First-principles data

According to r2SCAN, tetragonal MgAgZn2 (I-4m2) has an imaginary part of the interband dielectric function at 3 eV of 9.0 and an imaginary part of the interband dielectric function at 5 eV of 1.7.